Calculated properties

PBEsol on r²SCAN geometries predicts that Be on Si's site in Mo3Si [Pm-3n] (remark: not checked against measurements) has a Be impurity formation energy, referenced to bulk Be and bulk Si of 1.08 eV.